Relaxed structures from a DFT study of Ga on Cd's site in Mg3CdTe4 (P-43m)

They can include metastable forms and reference structures, such as a clean host or a free molecule. Learned potentials proposed many of the starting structures, and made any amorphous part.

A periodic cell (Cd5GaMg18Te24, charge +1), relaxed in r2SCAN+rVV10 with forces of up to 0.14 eV/Å left:
48
Lattice="6.4584 -6.4584 6.4584 6.4584 -6.4584 -6.4584 6.4584 12.9167 0" pbc="T T T"
Ga 12.913 6.457 -6.453
Te 8.003 -4.913 -4.911
Te 11.364 4.91 -4.912
Te 11.266 -1.666 -4.837
Te 8.106 1.665 -4.83
Mg 9.691 0.001 -3.251
Mg 9.683 -6.495 -3.234
Mg 6.422 -3.221 -3.24
Mg 12.953 3.227 -3.242
Mg 9.69 6.497 -3.237
Te 11.248 -4.82 -1.66
Te 8.102 -1.658 -1.673
Te 11.278 1.661 -1.671
Te 8.124 4.821 -1.663
Te 4.808 -4.799 -1.627
Te 14.524 -1.623 -1.623
Te 4.845 1.622 -1.623
Te 14.565 4.802 -1.624
Te 11.367 -11.366 -1.534
Te 8.001 11.364 -1.54
Mg 9.695 -9.683 0.048
Cd 6.457 -6.456 -0.007
Cd 12.9 -6.416 0.002
Mg 9.692 -3.217 -0.003
Mg 16.141 -3.224 -0.042
Cd 6.485 -0.032 -0.003
Cd 12.892 0.032 0.001
Mg 3.227 3.221 -0.041
Mg 9.68 3.219 -0.005
Cd 6.476 6.415 -0.003
Mg 9.677 9.687 0.045
Te 8.088 -4.819 1.623
Te 11.281 -1.625 1.633
Te 8.09 1.628 1.631
Te 11.279 4.826 1.621
Te 11.261 -8.057 1.656
Te 4.837 -1.66 1.657
Te 14.532 1.666 1.66
Te 8.112 8.061 1.654
Mg 9.671 -6.414 3.247
Mg 6.5 -3.233 3.247
Mg 12.915 -3.221 3.224
Mg 9.682 -0.002 3.228
Mg 6.455 3.223 3.223
Mg 12.863 3.235 3.247
Mg 9.695 6.414 3.248
Te 8.08 -1.615 4.846
Te 11.287 1.61 4.843

A periodic cell (Cd5GaMg18Te24, charge -1), relaxed in r2SCAN+rVV10:
48
Lattice="6.4584 -6.4584 6.4584 6.4584 -6.4584 -6.4584 6.4584 12.9167 0" pbc="T T T"
Ga 6.496 -6.411 -6.396
Te 11.328 -1.57 -4.821
Te 8.083 1.593 -4.81
Te 8.256 -4.657 -4.677
Te 11.186 4.712 -4.731
Mg 9.723 -6.427 -3.197
Mg 6.489 -3.195 -3.2
Mg 12.913 -3.207 -3.225
Mg 9.705 0.005 -3.206
Mg 6.469 3.225 -3.236
Mg 12.897 3.219 -3.213
Mg 9.687 6.431 -3.22
Te 14.595 -1.648 -1.661
Te 4.795 1.661 -1.665
Te 8.089 -8.078 -1.644
Te 4.838 -4.825 -1.649
Te 11.34 -4.824 -1.596
Te 8.091 -1.587 -1.593
Te 11.306 1.609 -1.594
Te 8.064 4.834 -1.621
Mg 3.233 -3.193 -0.069
Mg 16.154 3.215 -0.061
Cd 6.459 -6.453 -0.012
Cd 12.954 -6.515 -0.002
Mg 16.136 -3.257 0.028
Mg 9.691 -3.233 -0.018
Cd 12.964 -0.044 -0.004
Cd 6.432 0.062 -0.006
Mg 9.693 3.244 -0.021
Mg 3.269 3.281 0.023
Cd 6.456 6.527 -0.026
Te 11.297 -8.126 1.602
Te 8.102 -4.818 1.616
Te 4.811 -1.595 1.602
Te 11.292 -1.647 1.627
Te 14.579 1.613 1.608
Te 8.09 1.673 1.632
Te 11.274 4.831 1.617
Te 8.088 8.146 1.591
Mg 9.7 -6.488 3.184
Mg 6.433 -3.208 3.178
Mg 9.69 0.011 3.197
Mg 12.948 3.224 3.176
Mg 9.673 6.507 3.181
Te 4.775 -4.756 4.703
Te 14.594 4.777 4.708
Te 8.121 -1.649 4.782
Te 11.267 1.661 4.779

A periodic cell (Cd5GaMg18Te24, net moment 1 μB), relaxed in r2SCAN+rVV10:
48
Lattice="6.4584 -6.4584 6.4584 6.4584 -6.4584 -6.4584 6.4584 12.9167 0" pbc="T T T"
Ga 12.913 6.459 -6.455
Te 8.083 -4.828 -4.825
Te 11.287 -1.635 -4.822
Te 8.083 1.635 -4.822
Te 11.285 4.831 -4.824
Mg 9.686 -6.462 -3.229
Mg 6.454 -3.222 -3.232
Mg 9.687 0.002 -3.238
Mg 12.917 3.225 -3.233
Mg 9.684 6.466 -3.228
Te 4.827 -4.821 -1.636
Te 11.275 -4.821 -1.637
Te 8.096 -1.636 -1.643
Te 14.551 -1.639 -1.632
Te 4.821 1.639 -1.631
Te 11.279 1.637 -1.641
Te 8.098 4.819 -1.64
Te 14.546 4.822 -1.637
Cd 6.457 -6.458 0.002
Cd 12.909 -6.455 -0.003
Mg 3.231 -3.23 0
Mg 9.683 -3.228 0
Mg 16.142 -3.23 0.006
Cd 6.463 -0.003 -0.005
Cd 12.911 0.002 -0.003
Mg 3.229 3.23 0.006
Mg 9.689 3.228 0
Mg 16.14 3.231 0.001
Cd 6.465 6.45 -0.005
Te 11.273 -8.09 1.634
Te 8.092 -4.823 1.636
Te 4.825 -1.636 1.636
Te 11.277 -1.635 1.636
Te 8.092 1.638 1.636
Te 14.545 1.64 1.637
Te 11.278 4.826 1.636
Te 8.096 8.092 1.631
Mg 9.685 -6.455 3.235
Mg 6.461 -3.225 3.232
Mg 12.911 -3.227 3.228
Mg 9.685 0.001 3.23
Mg 6.458 3.228 3.23
Mg 12.907 3.227 3.234
Mg 9.684 6.458 3.233
Te 4.83 -4.824 4.827
Te 8.095 -1.634 4.829
Te 11.277 1.632 4.831
Te 14.541 4.826 4.828

A periodic cell (Cd5GaMg18Te24, charge -1), relaxed in r2SCAN+rVV10:
48
Lattice="6.4584 -6.4584 6.4584 6.4584 -6.4584 -6.4584 6.4584 12.9167 0" pbc="T T T"
Te 7.94 -4.974 -4.964
Te 11.269 -1.645 -4.805
Te 8.085 1.628 -4.827
Te 11.339 4.871 -4.774
Mg 9.612 -6.356 -3.309
Mg 6.565 -3.306 -3.299
Mg 12.925 -3.222 -3.214
Mg 9.69 0.011 -3.214
Mg 6.481 3.23 -3.201
Mg 12.945 3.257 -3.215
Mg 9.728 6.481 -3.21
Te 11.339 -11.24 -1.599
Te 8.146 -8.078 -1.627
Te 4.848 -4.777 -1.619
Te 11.281 -4.823 -1.64
Te 1.676 -1.57 -1.591
Te 8.099 -1.635 -1.631
Te 14.568 -1.626 -1.63
Te 11.301 1.64 -1.623
Te 4.829 1.67 -1.603
Te 8.117 4.837 -1.616
Mg 9.73 -9.68 0.012
Cd 12.91 -6.487 -0.019
Cd 6.483 -6.447 -0.034
Mg 3.237 -3.187 0.008
Mg 9.705 -3.219 0.003
Cd 6.447 -0.008 -0.001
Cd 12.934 -0.009 0.002
Mg 9.717 3.243 0.019
Cd 6.45 6.44 0.018
Mg 16.192 -3.2 0.067
Mg 3.148 3.144 0.116
Te 8.115 -4.815 1.634
Te 8.105 1.639 1.639
Te 14.571 1.629 1.63
Te 11.32 4.848 1.629
Te 8.092 8.101 1.625
Te 11.314 -8.091 1.671
Te 4.835 -1.611 1.671
Te 11.302 -1.631 1.653
Mg 9.711 -6.444 3.247
Mg 6.483 -3.217 3.243
Mg 9.706 0.013 3.249
Mg 9.727 6.531 3.244
Mg 13.002 3.263 3.255
Te 8.143 -1.639 4.843
Te 11.313 1.635 4.838
Ga 11.77 5.324 5.315

A periodic cell (Cd11GaMg36Te48, charge +1), relaxed in r2SCAN+rVV10:
96
Lattice="6.4584 12.9167 6.4584 6.4584 6.4584 -12.9167 -6.4584 12.9167 -6.4584" pbc="T T T"
Te 1.536 20.907 -17.835
Mg 3.237 12.905 -16.132
Mg 0.038 16.147 -16.143
Mg 3.227 19.333 -16.142
Te 4.815 14.562 -14.553
Te 4.803 20.999 -14.568
Te 1.628 17.743 -14.534
Te 4.822 27.454 -14.547
Ga 6.456 6.457 -12.914
Mg 3.23 9.685 -12.872
Cd -0.003 12.918 -12.91
Cd 6.459 12.949 -12.912
Mg 3.231 16.146 -12.902
Mg -3.223 16.152 -12.917
Cd -0.002 19.376 -12.886
Cd 6.459 19.376 -12.913
Mg 3.225 22.593 -12.914
Cd 6.457 25.809 -12.914
Te 4.83 11.292 -11.285
Te 1.63 14.55 -11.276
Te 8.102 14.562 -11.271
Te -1.642 17.736 -11.27
Te 4.822 17.749 -11.277
Te 1.636 21.011 -11.27
Te 8.112 21.004 -11.256
Te 4.821 24.184 -11.278
Te 8.092 27.451 -11.277
Mg 3.23 6.492 -9.686
Mg -0.01 9.693 -9.673
Mg 6.421 9.682 -9.689
Mg -3.233 12.949 -9.679
Mg 3.229 12.921 -9.68
Mg 9.68 12.907 -9.69
Mg 6.451 16.147 -9.689
Mg 0.004 16.152 -9.679
Mg 9.686 19.337 -9.68
Mg 3.221 19.369 -9.676
Mg 6.455 22.596 -9.678
Mg 3.233 25.828 -9.69
Te 4.826 8.087 -8.082
Te 1.643 11.275 -8.094
Te 8.09 11.253 -8.115
Te -1.628 14.544 -8.085
Te 4.826 14.554 -8.092
Te 1.624 17.747 -8.073
Te 8.081 17.745 -8.082
Te 4.809 21.015 -8.086
Te 1.64 24.198 -8.095
Te 8.106 24.176 -8.077
Te 4.829 27.484 -8.112
Te 11.376 20.912 -7.99
Cd 0.001 6.459 -6.454
Cd 0.027 12.917 -6.455
Cd 6.473 12.92 -6.47
Mg -3.233 16.14 -6.49
Mg 3.229 16.146 -6.456
Mg 9.69 16.149 -6.493
Cd 6.431 19.378 -6.453
Mg -3.232 9.689 -6.413
Mg 3.233 9.692 -6.447
Cd -0.015 19.378 -6.44
Mg 3.216 22.602 -6.448
Te 11.381 17.837 -4.919
Te 1.636 8.09 -4.821
Te -1.622 11.284 -4.824
Te 4.841 11.288 -4.831
Te 1.642 14.552 -4.817
Te 8.123 14.568 -4.831
Te -1.66 17.712 -4.821
Te 4.815 17.741 -4.814
Te 1.621 21.025 -4.788
Te 8.078 21.009 -4.817
Te 4.799 24.205 -4.803
Mg 0.037 3.225 -3.22
Mg 3.231 6.462 -3.222
Mg 0.009 9.686 -3.221
Mg 6.455 9.687 -3.224
Mg 3.238 12.911 -3.234
Mg -0.002 16.135 -3.23
Mg 6.462 16.145 -3.237
Mg 3.22 19.369 -3.218
Mg -0.04 22.607 -3.22
Te 8.108 17.747 -1.653
Te 1.627 4.832 -1.622
Te 4.82 8.096 -1.625
Te 1.637 11.29 -1.633
Te 4.825 14.556 -1.643
Te 1.634 17.723 -1.63
Te 4.797 21.023 -1.62
Te 1.533 24.294 -1.53
Mg 3.225 9.691 0
Cd 6.458 12.919 -0.022
Mg 3.234 16.136 0.004
Te 4.829 11.289 1.631
Te 8.092 14.548 1.628
Te 4.833 17.716 1.654

A periodic cell (Cd11GaMg36Te48, charge -1), relaxed in r2SCAN+rVV10:
96
Lattice="6.4584 12.9167 6.4584 6.4584 6.4584 -12.9167 -6.4584 12.9167 -6.4584" pbc="T T T"
Te 1.459 20.847 -17.906
Mg 0.003 16.171 -16.157
Te 1.655 17.752 -14.56
Mg 3.254 9.68 -12.914
Cd 0.006 12.921 -12.915
Mg -3.217 16.16 -12.926
Mg 3.225 16.16 -12.923
Cd 0 19.377 -12.938
Mg 3.228 22.607 -12.935
Te 4.837 11.277 -11.267
Te 1.641 14.558 -11.274
Te -1.626 17.75 -11.28
Te 4.827 17.746 -11.283
Te 1.637 21.012 -11.281
Te 4.824 24.195 -11.284
Mg 6.549 9.597 -9.779
Mg 3.255 6.465 -9.695
Mg -0.002 9.697 -9.685
Mg -3.233 12.928 -9.665
Mg 3.243 12.907 -9.694
Mg -0.008 16.143 -9.674
Mg 6.462 16.154 -9.686
Mg 3.231 19.376 -9.685
Mg 0.003 22.605 -9.684
Mg 6.469 22.609 -9.689
Mg 3.239 25.844 -9.692
Te 4.832 8.12 -8.098
Te 1.636 11.289 -8.088
Te 8.08 11.27 -8.11
Te -1.644 14.58 -8.077
Te 4.826 14.552 -8.097
Te 1.639 17.741 -8.092
Te 8.083 17.75 -8.092
Te 4.824 21.02 -8.094
Te 1.649 24.202 -8.098
Te 8.102 24.201 -8.084
Te 4.837 27.474 -8.095
Cd 0.002 6.47 -6.46
Mg -3.242 9.719 -6.462
Mg 3.239 9.686 -6.462
Cd -0.02 12.919 -6.462
Cd 6.473 12.905 -6.474
Mg 3.238 16.147 -6.459
Cd 6.467 19.379 -6.464
Mg -3.331 16.051 -6.358
Mg 9.723 16.177 -6.42
Cd -0.013 19.361 -6.447
Mg 3.233 22.608 -6.447
Te 1.642 8.099 -4.815
Te -1.644 11.297 -4.807
Te 4.829 11.284 -4.822
Te 8.092 14.543 -4.835
Te 1.638 14.555 -4.825
Te -1.651 17.727 -4.84
Te 4.831 17.744 -4.821
Te 11.318 17.782 -4.801
Te 1.63 21 -4.831
Te 8.091 21.017 -4.818
Te 4.823 24.216 -4.819
Mg -3.33 13.012 -3.329
Mg 0.009 3.225 -3.211
Mg 3.225 6.45 -3.214
Mg -3.22 6.457 -3.226
Mg -0.009 9.704 -3.236
Mg 3.234 12.919 -3.231
Mg -0.016 16.149 -3.234
Mg 6.477 16.151 -3.234
Mg -3.219 19.364 -3.223
Mg 3.235 19.383 -3.229
Mg 0.052 22.638 -3.205
Te -1.656 14.543 -1.661
Te 1.653 4.817 -1.62
Te -1.63 8.099 -1.632
Te 4.825 8.096 -1.634
Te 1.637 11.286 -1.637
Te 4.828 14.564 -1.643
Te 1.64 17.737 -1.643
Te 8.098 17.759 -1.637
Te -1.627 21.002 -1.64
Te 4.822 21.023 -1.63
Te 1.657 24.249 -1.602
Cd 0.005 6.448 0.002
Mg 3.239 9.7 0.003
Cd -0.017 12.934 -0.022
Cd 6.47 12.928 -0.007
Mg 3.235 16.152 0.004
Cd 0.003 19.38 -0.005
Te 1.646 8.1 1.64
Te 4.839 11.298 1.616
Te 1.627 14.55 1.62
Te 8.109 14.566 1.624
Te 4.839 17.744 1.637
Te 1.645 21.009 1.64
Mg 3.259 12.967 3.248
Te 4.864 14.581 4.857
Ga 5.311 11.779 5.312

A periodic cell (Cd5GaMg18Te24, charge +1), relaxed in HSE06:
48
Lattice="6.4584 -6.4584 6.4584 6.4584 -6.4584 -6.4584 6.4584 12.9167 0" pbc="T T T"
Ga 12.914 6.458 -6.453
Te 7.987 -4.929 -4.921
Te 11.382 4.929 -4.922
Te 11.265 -1.663 -4.837
Te 8.107 1.664 -4.834
Mg 9.689 0.001 -3.252
Mg 9.682 -6.496 -3.239
Mg 6.42 -3.227 -3.243
Mg 12.952 3.23 -3.244
Mg 9.69 6.5 -3.24
Te 11.249 -4.826 -1.663
Te 8.095 -1.659 -1.674
Te 11.281 1.661 -1.672
Te 8.125 4.825 -1.666
Te 4.808 -4.803 -1.626
Te 14.528 -1.621 -1.623
Te 4.842 1.62 -1.622
Te 14.565 4.806 -1.625
Te 17.835 1.535 -1.519
Te 7.991 11.381 -1.522
Mg 9.695 -9.685 0.048
Cd 6.457 -6.457 -0.006
Cd 12.899 -6.416 0.001
Mg 9.69 -3.219 -0.005
Mg 16.146 -3.219 -0.038
Cd 6.483 -0.033 -0.004
Cd 12.891 0.033 -0.001
Mg 3.223 3.217 -0.038
Mg 9.683 3.22 -0.006
Cd 6.475 6.415 -0.003
Mg 9.676 9.687 0.045
Te 8.085 -4.823 1.627
Te 11.278 -1.622 1.63
Te 8.093 1.623 1.629
Te 11.284 4.828 1.626
Te 11.261 -8.059 1.655
Te 4.839 -1.662 1.655
Te 14.531 1.666 1.657
Te 8.109 8.062 1.653
Mg 9.67 -6.414 3.25
Mg 12.913 -3.221 3.221
Mg 9.684 0 3.234
Mg 6.456 3.22 3.22
Mg 9.697 6.415 3.249
Mg 6.496 -3.24 3.251
Mg 12.869 3.24 3.251
Te 8.074 -1.62 4.847
Te 11.294 1.618 4.847

A periodic cell (Cd5GaMg18Te24, charge -1), relaxed in HSE06:
48
Lattice="6.4584 -6.4584 6.4584 6.4584 -6.4584 -6.4584 6.4584 12.9167 0" pbc="T T T"
Te 7.94 -4.974 -4.964
Te 11.269 -1.645 -4.805
Te 8.085 1.628 -4.827
Te 11.339 4.871 -4.774
Mg 9.612 -6.356 -3.309
Mg 6.565 -3.306 -3.299
Mg 12.925 -3.222 -3.214
Mg 9.69 0.011 -3.214
Mg 6.481 3.23 -3.201
Mg 12.945 3.257 -3.215
Mg 9.728 6.481 -3.21
Te 11.339 -11.24 -1.599
Te 8.146 -8.078 -1.627
Te 4.848 -4.777 -1.619
Te 11.281 -4.823 -1.64
Te 1.676 -1.57 -1.591
Te 8.099 -1.635 -1.631
Te 14.568 -1.626 -1.63
Te 11.301 1.64 -1.623
Te 4.829 1.67 -1.603
Te 8.117 4.837 -1.616
Mg 9.73 -9.68 0.012
Cd 12.91 -6.487 -0.019
Cd 6.483 -6.447 -0.034
Mg 3.237 -3.187 0.008
Mg 9.705 -3.219 0.003
Cd 6.447 -0.008 -0.001
Cd 12.934 -0.009 0.002
Mg 9.717 3.243 0.019
Cd 6.45 6.44 0.018
Mg 16.192 -3.2 0.067
Mg 3.148 3.144 0.116
Te 8.115 -4.815 1.634
Te 8.105 1.639 1.639
Te 14.571 1.629 1.63
Te 11.32 4.848 1.629
Te 8.092 8.101 1.625
Te 11.314 -8.091 1.671
Te 4.835 -1.611 1.671
Te 11.302 -1.631 1.653
Mg 9.711 -6.444 3.247
Mg 6.483 -3.217 3.243
Mg 9.706 0.013 3.249
Mg 9.727 6.531 3.244
Mg 13.002 3.263 3.255
Te 8.143 -1.639 4.843
Te 11.313 1.635 4.838
Ga 11.77 5.324 5.315

A periodic cell (Cd5GaMg18Te24, net moment 1 μB), relaxed in HSE06:
48
Lattice="6.4584 -6.4584 6.4584 6.4584 -6.4584 -6.4584 6.4584 12.9167 0" pbc="T T T"
Te 8.079 -4.833 -4.83
Te 11.281 -1.633 -4.82
Te 8.086 1.635 -4.82
Te 11.29 4.836 -4.83
Mg 9.684 -6.459 -3.227
Mg 6.451 -3.225 -3.23
Mg 12.912 -3.231 -3.229
Mg 9.684 0.002 -3.229
Mg 6.453 3.229 -3.225
Mg 12.916 3.228 -3.232
Mg 9.685 6.464 -3.227
Te 4.829 -4.827 -1.632
Te 11.275 -4.822 -1.633
Te 8.09 -1.638 -1.638
Te 14.554 -1.643 -1.635
Te 4.815 1.635 -1.632
Te 11.282 1.637 -1.636
Te 8.096 4.822 -1.636
Te 14.551 4.817 -1.635
Cd 12.916 -6.456 -0.005
Mg 3.233 -3.233 -0.001
Mg 9.681 -3.23 0.003
Mg 16.144 -3.232 0.007
Cd 6.456 -0.001 -0.001
Cd 12.916 -0.006 -0.006
Mg 3.227 3.23 0.006
Mg 9.688 3.229 0.001
Mg 16.145 3.226 0.001
Cd 12.92 6.45 0.004
Cd 6.46 6.455 0
Ga 6.468 12.905 -0.009
Te 11.275 -8.092 1.633
Te 8.091 -4.828 1.64
Te 4.82 -1.637 1.64
Te 11.28 -1.637 1.635
Te 8.09 1.637 1.636
Te 14.549 1.635 1.634
Te 11.28 4.823 1.64
Te 8.096 8.093 1.636
Mg 9.683 -6.465 3.232
Mg 6.46 -3.226 3.232
Mg 9.686 0 3.227
Mg 12.912 3.223 3.231
Mg 9.684 6.458 3.233
Te 4.835 -4.832 4.829
Te 8.097 -1.634 4.825
Te 11.277 1.632 4.828
Te 14.541 4.817 4.817

A periodic cell (Cd5GaMg18Te24, charge +1), relaxed in DD-RSH-CAM:
48
Lattice="6.4584 -6.4584 6.4584 6.4584 -6.4584 -6.4584 6.4584 12.9167 0" pbc="T T T"
Ga 12.914 6.458 -6.453
Te 7.987 -4.93 -4.922
Te 11.383 4.93 -4.923
Te 11.26 -1.667 -4.835
Te 8.111 1.669 -4.832
Mg 9.689 0.002 -3.252
Mg 9.682 -6.495 -3.24
Mg 6.421 -3.228 -3.244
Mg 12.952 3.231 -3.244
Mg 9.69 6.499 -3.241
Te 11.245 -4.822 -1.667
Te 8.099 -1.663 -1.679
Te 11.277 1.665 -1.677
Te 8.128 4.822 -1.671
Te 4.802 -4.799 -1.63
Te 14.532 -1.626 -1.626
Te 4.838 1.625 -1.626
Te 14.571 4.801 -1.63
Te 17.835 1.535 -1.519
Te 7.991 11.381 -1.521
Mg 9.695 -9.685 0.048
Cd 6.457 -6.457 -0.007
Cd 12.9 -6.416 0.001
Mg 9.689 -3.22 -0.005
Mg 16.148 -3.218 -0.037
Cd 6.484 -0.033 -0.004
Cd 12.891 0.033 -0.001
Mg 3.222 3.216 -0.037
Mg 9.683 3.221 -0.006
Cd 6.475 6.415 -0.002
Mg 9.676 9.688 0.045
Te 8.089 -4.82 1.631
Te 11.274 -1.626 1.633
Te 8.097 1.628 1.632
Te 11.28 4.824 1.63
Te 11.257 -8.064 1.66
Te 4.835 -1.667 1.66
Te 14.536 1.67 1.662
Te 8.113 8.067 1.657
Mg 12.913 -3.221 3.221
Mg 9.684 0 3.234
Mg 6.455 3.221 3.219
Mg 9.669 -6.414 3.251
Mg 6.495 -3.24 3.252
Mg 12.87 3.241 3.252
Mg 9.697 6.416 3.25
Te 8.079 -1.625 4.843
Te 11.29 1.623 4.843

A periodic cell (Cd5GaMg18Te24, charge -1), relaxed in DD-RSH-CAM:
48
Lattice="6.4584 -6.4584 6.4584 6.4584 -6.4584 -6.4584 6.4584 12.9167 0" pbc="T T T"
Te 7.944 -4.97 -4.958
Te 11.263 -1.648 -4.8
Te 8.091 1.632 -4.823
Te 11.335 4.866 -4.767
Mg 9.612 -6.356 -3.31
Mg 6.563 -3.308 -3.299
Mg 12.925 -3.222 -3.214
Mg 9.69 0.011 -3.212
Mg 6.48 3.23 -3.201
Mg 12.946 3.258 -3.214
Mg 9.728 6.482 -3.212
Te 11.334 -11.238 -1.602
Te 8.151 -8.08 -1.63
Te 4.843 -4.776 -1.622
Te 11.276 -4.82 -1.646
Te 1.681 -1.572 -1.594
Te 8.102 -1.642 -1.636
Te 14.573 -1.629 -1.636
Te 11.298 1.647 -1.628
Te 4.823 1.672 -1.609
Te 8.123 4.834 -1.622
Mg 9.73 -9.68 0.012
Cd 12.91 -6.487 -0.02
Cd 6.483 -6.447 -0.033
Mg 3.237 -3.187 0.008
Mg 9.705 -3.22 0.004
Cd 6.447 -0.008 -0.002
Cd 12.934 -0.009 0.001
Mg 9.717 3.244 0.02
Cd 6.45 6.439 0.017
Mg 16.193 -3.199 0.067
Mg 3.147 3.143 0.117
Te 8.118 -4.81 1.64
Te 8.111 1.642 1.644
Te 14.574 1.633 1.633
Te 11.316 4.843 1.635
Te 8.095 8.105 1.628
Te 11.311 -8.095 1.674
Te 4.832 -1.615 1.674
Te 11.295 -1.634 1.658
Mg 9.711 -6.445 3.246
Mg 6.481 -3.219 3.243
Mg 9.727 6.532 3.243
Mg 9.706 0.014 3.251
Mg 13.004 3.264 3.256
Te 8.146 -1.645 4.838
Te 11.31 1.642 4.834
Ga 11.771 5.324 5.316

A periodic cell (Cd5GaMg18Te24, net moment 1 μB), relaxed in DD-RSH-CAM:
48
Lattice="6.4584 -6.4584 6.4584 6.4584 -6.4584 -6.4584 6.4584 12.9167 0" pbc="T T T"
Te 8.082 -4.828 -4.824
Te 11.274 -1.636 -4.815
Te 8.093 1.638 -4.815
Te 11.286 4.831 -4.824
Mg 9.684 -6.459 -3.229
Mg 6.449 -3.227 -3.23
Mg 12.912 -3.231 -3.229
Mg 9.684 0.002 -3.226
Mg 6.452 3.229 -3.226
Mg 12.917 3.229 -3.231
Mg 9.685 6.465 -3.228
Te 4.824 -4.825 -1.636
Te 11.27 -4.819 -1.639
Te 8.093 -1.644 -1.642
Te 14.559 -1.646 -1.641
Te 4.81 1.638 -1.638
Te 11.279 1.643 -1.641
Te 8.101 4.818 -1.643
Te 14.556 4.815 -1.639
Cd 12.916 -6.456 -0.006
Mg 3.233 -3.233 -0.001
Mg 9.681 -3.231 0.004
Mg 16.144 -3.231 0.007
Cd 6.457 -0.001 -0.002
Cd 12.916 -0.006 -0.007
Mg 3.227 3.229 0.006
Mg 9.688 3.23 0.002
Mg 16.145 3.226 0.001
Cd 12.92 6.449 0.004
Cd 6.46 6.454 -0.001
Ga 6.468 12.905 -0.008
Te 11.273 -8.096 1.636
Te 8.094 -4.824 1.646
Te 4.817 -1.642 1.643
Te 11.274 -1.64 1.64
Te 8.096 1.64 1.64
Te 14.552 1.64 1.637
Te 11.277 4.819 1.647
Te 8.099 8.098 1.639
Mg 9.683 -6.465 3.23
Mg 6.458 -3.227 3.232
Mg 9.686 0.001 3.229
Mg 12.914 3.223 3.231
Mg 9.684 6.459 3.232
Te 4.83 -4.83 4.825
Te 8.1 -1.641 4.821
Te 11.274 1.639 4.824
Te 14.546 4.815 4.814
